DFT results

## α-cristobalite SiO2(101) at a hydroxyl coverage of 4.9 nm⁻² (one OH per silanol Si), reaction O-H* + Mg(EtCp)2 → O-Mg(EtCp)* + EtCpH (first ligand exchange), 1.63 nm² cell
RPBE//r²SCAN+rVV10 results
remark: r2SCAN+rVV10 missed its lab check on barriers
forward barrier, largest rise from a minimum to a saddle point: 0.58 eV
transition-state energy relative to the separated reactants: 0.85 eV
reverse barrier, largest rise from a minimum to a saddle: 0.75 eV

## Si(100)(2×1)-H, one H atop each dimer atom, etch step (*Si)Si(OH)3 + H2O(g) + H2O(g) → *SiH + H2O(g) + Si(OH)4(g) (H2O breaking the last Si-Si back bond, with a second H2O as the proton's relay; once the site has reacted with 2 H2O), 1.18 nm² cell
r²SCAN+rVV10 results
remark: this method missed its lab check on barriers; a higher saddle may lie on the way; the saddle may be that of another motion
activation energy from the adsorbed state: 1.13 eV
transition-state energy relative to the separated reactants: 0.11 eV
reverse activation energy from the adsorbed products: 1.98 eV